Computed values

Q: What does r²SCAN+rVV10 and r²SCAN give for CuAuAl2Te4 (space group I-4, #82)?
A: The maximum TSM electromechanical coupling k² is 0.2 %, the largest thin-film piezoelectric coefficient e31,f is 0.09 C/m2 and the largest energy harvesting figure of merit e31,f²/ε is 0.08 GPa.

Task: estimate the DFT-r2SCAN result for NaGaO2 (space group Pna21, #33).
Answer: maximum TSM electromechanical coupling k² 22.6 %, largest thin-film piezoelectric coefficient e31,f 1.20 C/m2 and largest energy harvesting figure of merit e31,f²/ε 20.8 GPa